Calculated properties

tetragonal ordered Cd0.25Zn0.75Te (space group P-4m2), neutral interstitial H (H_{i}), cell size N_atoms = 32 by HSE06 (remark: doubtful: a missing or small moment may come from starting with too little spin, or none) → computed widest band gap in the vicinity of the Fermi level 1.239 eV, computed energy gap between occupied and unoccupied states 0.000 eV
rhombohedral Al1 As4 B1 Ga2 (space group R3m), neutral missing B atom (VB), cell size N_atoms = 72 by PBEsol → computed energy gap between occupied and unoccupied states 0.000 eV
(0001) hexagonal C3 Co1 N3 Sr3 surface (space group P63/m), 8.0 Å thin film by PBEsol → VBM depth below vacuum 2.19 eV
orthorhombic Ag2 K1 O4 Rb1 (space group Amm2) by WC (remark: doubtful: it includes the strain energy of another functional's geometry) → mixing enthalpy with respect to Cmcm RbAgO2 and Cmcm KAgO2 4.273 meV atom⁻¹
rhombohedral Ca1 Cl6 In2 Pb1 (space group R3), neutral interstitial Xe (Xe_{i}), cell size N_atoms = 30 by MS2 → computed widest band gap in the vicinity of the Fermi level 2.320 eV, computed energy gap between occupied and unoccupied states 2.320 eV
(11-20) rhombohedral Ba2 Ni1 Rh1 surface (space group R3m), 8.5 Å thin film by r2SCAN → magnetic moment per atom 0.32 μB per atom
orthorhombic Ag4 In1 Sr2 Zn3 (space group C222), Hg substitutional on Zn (HgZn) (8-fold site), 1 of 9 replaced by TM → near-Fermi-level density of states (DOS, window half-width ≈ 0.4 eV) 0.486 states/eV per atom
YbCuSb2 (space group P4/nmm) by HSE06 → computed band gap 0.00 eV